Calculations on TaScO₄ (P2₁/c, No. 14) with SevenNet-0 (machine-learned potential) yield a formation energy per atom of -3.23 eV atom⁻¹.

Calculations on InGaS2 (P-6m2) (on the lattice of InGaSe2) with PBE+D3(BJ) (remark: without LO-TO splitting) yield a maximum zone-center phonon frequency (no LO-TO splitting) of 299 1/cm.

With DFT (PBEsol), we obtain for VMnSb₂Br₂ (Pm, No. 6) (remark: doubtful) an electronic density of states near the Fermi level (within about 0.2 eV) of 0.350 states/eV per atom and a DOS spin polarization near E_F of 19.54 %.

Calculations on Nb4VN5 (P-6m2) with DFT (PBE) yield an electronic density of states near the Fermi level (within about 0.2 eV) of 0.138 states/eV per atom.

With DFT (PBEsol), we obtain for Zn₂CdMgO₄ (P3m1, No. 156) (ordering with P3m1 symmetry, 20% of pairs unlike) a cell volume per atom of 12.9 Å³ per atom.

With DFT (PBEsol), we obtain for VRu₂Hf₂N₅ (I4/mmm, No. 139) (constrained to the Hf₂Ti₂VN₅ lattice) an average nearest-neighbor distance ⟨d_NN⟩ of 2.087 Å and an average nearest-neighbor distance at the 6-coordinate Ru site of 2.172 Å.

Calculations on MoTiHfN₃ (P3m1, No. 156) with RPBE yield a formation energy per atom of -1.22 eV atom⁻¹.

With r2SCAN meta-GGA, we obtain for Zn₂SSe (P4̄m2, No. 115) (remark: doubtful: it includes the strain energy of another functional's geometry) a ΔE (vs. P3m1 phase) of -3.82 meV per atom.

Calculations on AlScY₂O₆ (P6̄m2, No. 187) with HSE06 hybrid DFT yield a calculated direct band gap of 4.895 eV.

Calculations on monoclinic Na₂CO₃ with DFT (PBEsol) yield a wavenumber of the lowest-lying optical phonon at the Brillouin zone centre (negative if imaginary) of -72.32 1/cm, a direction-averaged optical dielectric constant of 2.377 and a zero-frequency electronic refractive index (directional average) of 1.542. Measurements on it find a refractive index of 1.535 (powder).

Calculations on ZrHfO₄ (P2₁/m, No. 11) (constrained to the HfTiO₄ lattice) with DFT (PBEsol) yield an average nearest-neighbor distance ⟨d_NN⟩ of 1.964 Å and an average nearest-neighbor distance at the 5-coordinate Zr site of 2.021 Å.

With SevenNet-0 (machine-learned potential), we obtain for Co₆WTa (P4/mmm, No. 123) a K_0 of 255 GPa.